First-principles data

## monoclinic hafnium oxide (P21/c), vanadium atom occupying a hafnium lattice site, defect charge -2, electron spin 3/2, point symmetry ~C1
DD-PBE0 on HSE06 geometries results
integrated spin density summed over all Hf sites: 0.06 electrons
integrated spin density summed over all O sites: 0.26 electrons
integrated spin density summed over all V sites: 2.69 electrons